First-principles data

According to OFR2, TiAl<sub>7</sub> (Fm-3m) (+1% (001) biaxial strain) has a density of states within about 0.2 eV of the Fermi level of 0.640 states/eV per atom, an energy relative to the unstrained cell of 1.308 meV/atom and a mean in-plane stress, positive in tension of 1.473 GPa.